Crystal  Symmetry  System  Method  Remark  Mean electron mass [m_e]
ordered Cu2Zn0.5Cd0.5SiS2Se2  P1, #1  uniaxial strain ε = +0.5% along [010]  r2SCAN meta-GGA  -  0.17
CdP2  Pna21  +2% biaxial strain in the (100) plane, other dimensions held  HSE06 hybrid DFT  -  0.52
ordered Mg5N2Se0.5S1.5  P1, #1  -  TM  -  0.23
In2NbO8V  P2, #3  at the lattice parameters of In2TaNbO8  WC  -  2.10
OSn  Pca21, #29  -  SCAN+rVV10  -  0.48
F2HK  P63/mmc, #194  -  r2SCAN meta-GGA  -  0.65
ordered MnSe0.5Te0.5  Cm, #8  -  r2SCAN meta-GGA  -  0.78
Cd2Pb3S5  I4/mmm, #139  biaxial ε∥ = +1.5%, (100) plane  r2SCAN meta-GGA  -  0.27
GeMg6O8  Fm-3m, #225  biaxially strained by +1.6% in the (001) plane, cell otherwise fixed  r2SCAN meta-GGA  -  0.37
AuCl4Rb  C2/c, #15  -  DFT (PBEsol)  doubtful  3.89
O4Sn3Zn  P4mm, #99  -  rev-vdW-DF2  -  0.57
Ga7AlTe3Se5  P3m1  +1.5% biaxial strain in the (0001) plane  r2SCAN+D3(BJ)  -  0.14
C2H6Br5SeTa  Cmc21, #36  -  HSE06+D3(BJ)  doubtful  3.44
BiK2S4Y  P2/m, #10  -  r2SCAN meta-GGA  -  0.43
ordered Hg0.5Mg0.5Se  Cmc21, #36  at the lattice parameters of CdMgSe2  DFT (PBEsol)  -  0.20
C8H6Te2  P21/c  -  rVV10  doubtful  1.92
BN  Fmm2, #42  [100], [010] shear strain component = +1.5%  GFN1-xTB (tight binding)  -  0.95
O2SSeTe2  Pm, #6  biaxial ε∥ = +1%, (001) plane  DFT-LDA  -  0.27
CK2O3  P21/m, #11  -  TASK  -  6.20
Li10P2S12Si  P42mc, #105  -  r2SCAN+SOC  -  0.56
BaCdO2  P4/nmm, #129  -  DFT (PBEsol)  -  0.23
chalcopyrite AlCuTe2  -  uniaxial strain ε = +1.6% along [100]  DFT (PBEsol)  -  0.10
Br5ClRb2Ti  I4mm, #107  -  r2SCAN meta-GGA  doubtful  2.10
HKP  P1, #1  -  PBEsol+D3(BJ)  -  0.48
TiCl2  Fmm2  +1% biaxial strain in the (010) plane, other dimensions held  OFR2  doubtful  1.26
InAl6BN8  P3m1  -  rev-vdW-DF2  -  0.57
AlPRb  C2/m, #12  uniaxial strain ε = +1.6% along [010]  TASK  -  0.57
C18H10Cl2Bi2  P21/c  -  HSE06+D3  -  1.56
C8H6I4  P-1, #2  -  rVV10  doubtful  5.06
Cs2I6Th  Fm-3m, #225  -  HSE06 hybrid DFT  -  0.98
Br2CaPbSe2Tl2  R3m, #160  [0001], [11-20] shear strain component = +3.6%  rev-vdW-DF2  doubtful  0.52
CaI3In  P21/m, #11  -  rVV10  -  0.59